DFT-r2SCAN run on RbCuNb3Cl9 (P-1) finished: electrons per atom (filled shells, Rb 4p) = 6.0, band centre from the valence band top (filled shells, Rb 4p) = -11.21 eV, electrons per atom (filled shells, Cu 3d) = 9.8, band centre from the valence band top (filled shells, Cu 3d) = -0.48 eV, electrons per atom (filled shells, Nb 4d) = 3.8, band centre from the valence band top (filled shells, Nb 4d) = -3.11 eV
DFT-r2SCAN run on Zn2Y2Te (P-6m2, hexagonal) finished: resistivity times mean free path along worst axis = 41.0 ×10⁻¹⁶ Ω m²
DFT-r2SCAN run on TiCaN2 (Pna2_1, orthorhombic) finished: hole mass (along b) = 0.94 m_e, hole mass (along c) = 1.3 m_e, hole mass (along a) = 1.3 m_e
r2SCAN+U run on Ca2CrNbO6 (P21/c) finished: hole mass (along b) = 2.5 m_e, hole mass (along a) = 2.6 m_e
DFT-r2SCAN run on CuSrLiF6 (P312, trigonal) finished: hole mass (in the ab plane) = 9.8 m_e, hole mass (along c) = 12 m_e
DFT-r2SCAN run on Ti2Hf4C3Sb3 (C2/c, monoclinic) finished: field gradient Vzz (Ti) = 1.96 ×10²¹ V/m², field gradient's asymmetry (Ti) = 0.22, quadrupole coupling size (Ti) = 11.7 MHz, highest NQR line (Ti) = 2.50 MHz
DFT-r2SCAN run on GaOsThY (Amm2, orthorhombic) finished: states at the Fermi level = 0.72 per eV per atom
DFT-r2SCAN run on Zn4Sc3Ca (P4/mmm, tetragonal) finished: reflectance (450 nm) = 46 %, reflectance (550 nm) = 48 %, reflectance (633 nm) = 48 %, reflectance (650 nm) = 49 %
DFT-HSE06 run on RhCuLiF6 (C2/c, monoclinic) finished: calculated least direct gap = 3.47 eV
DFT-r2SCAN run on Cu2Ba3P4 (C2/m, monoclinic) finished: mean Bader charge (Ba) = 1.21 e, mean Bader charge (Cu) = -0.02 e, mean Bader charge (P) = -0.90 e
DFT-r2SCAN run on Be3(PO4)2·2H2O (C2/c, monoclinic) finished: electron mass (at 15° from [10−1]) = 0.54 m_e, electron mass (along b) = 0.55 m_e, electron mass (at 14° from [101]) = 0.58 m_e
DFT-r2SCAN run on MgLa2O4 (I4/mmm, tetragonal) finished: field gradient Vzz (La) = -17.3 ×10²¹ V/m², field gradient's asymmetry (La) = 0.00, quadrupole coupling size (La) = 86.2 MHz, highest NQR line (La) = 18.5 MHz, field gradient Vzz (Mg) = 3.54 ×10²¹ V/m², field gradient's asymmetry (Mg) = 0.00